Calculated properties

CaCu3SnTc3O12 [No. 11]; r2SCAN+U; cell volume per atom 10.7 Å³/atom
LaMn3AlN4 [No. 88]; DFT-r2SCAN; maximum on-site magnetic moment 3.55 μB; spontaneous magnetization 0.00 T; energy of the lowest non-ferromagnetic order relative to the ferromagnetic state -424 meV per magnetic atom
YAuF6 [No. 90]; DFT-r2SCAN; net magnetic moment μ 0.00 μB per atom
RhSiSe3Cl [No. 11]; r2SCAN+rVV10; ΔEf -0.69 eV/atom
KNaTiF6 [Pna21]; DFT-r2SCAN; volumetric mass density 2.75 g/cc; formation energy with respect to competing phases 0 meV atom⁻¹; E_coh 4.82 eV/atom
TcMnOs6 [No. 187]; DFT-r2SCAN; net magnetic moment μ 0.12 μB per atom
In2Sn3Si2 [No. 63]; DFT-r2SCAN; volumetric mass density 6.10 g/cc; formation energy with respect to competing phases 123 meV atom⁻¹; E_coh 3.29 eV/atom; electronic density of states at the Fermi level N(EF) 0.36 per eV per atom
TiMo3Mn6Ge2 [No. 156], double counting: fixed, bands: r2scan, kelvin: 600; r2SCAN+DMFT at 600 K with a fixed double counting; magnetic-ion contribution to the states at the poorer edge of the DMFT gap (0 if there is no gap or a wide band sets it) 0.00 %
Ti11CrGa6 [P-62m]; DFT-r2SCAN; elastic shear modulus 52 GPa; elastic modulus (E) 135 GPa
AuAlWO6 [No. 12]; DFT-r2SCAN; volumetric mass density 7.27 g/cc; formation energy with respect to competing phases 63 meV atom⁻¹; E_coh 5.48 eV/atom
Ga2B [No. 164]; DFT-r2SCAN; net magnetic moment μ 0.00 μB per atom
Zn3MoO5 [P3]; DFT-r2SCAN; ΔEf -1.74 eV/atom
Co3ZnGa3 [Pmm2]; DFT-r2SCAN; ΔEf -0.16 eV/atom
La2CoN3 [No. 71], double counting: fixed, bands: pbesol, kelvin: 600; PBEsol+DMFT at 600 K with a fixed double counting; magnetic-ion contribution to the states at the poorer edge of the DMFT gap (0 if there is no gap or a wide band sets it) 0.00 %
Al2Te2S [No. 166]; r2SCAN+rVV10; cell volume per atom 24.6 Å³/atom
K2Ba3Fe8Co2As10 [C2/m]; DFT-r2SCAN; elastic shear modulus 32 GPa; elastic modulus (E) 79 GPa
ZrSeF2 [No. 2]; r2SCAN+rVV10; calculated energy gap 0.65 eV
Mn2FeGa7N10 [No. 115]; DFT-PBEsol; net magnetic moment μ 0.00 μB per atom
HfTa4C4As [P63/mmc]; DFT-r2SCAN; bulk modulus B 274 GPa
Mo2SbO6 [No. 136]; r2SCAN+U; ΔEf -1.91 eV/atom
Al2TiTe5 [Cmcm]; r2SCAN+rVV10; ΔEf -0.57 eV/atom
ZnMn6O7 [R3]; r2SCAN+U; elastic shear modulus 28 GPa; elastic modulus (E) 78 GPa
SrSc2O2 [No. 59]; DFT-r2SCAN; net magnetic moment μ 0.00 μB per atom
ZrNb2Fe5 [No. 160], double counting: fixed, bands: pbesol, kelvin: 600; PBEsol+DMFT at 600 K with a fixed double counting; magnetic-ion contribution to the states at the poorer edge of the DMFT gap (0 if there is no gap or a wide band sets it) 0.00 %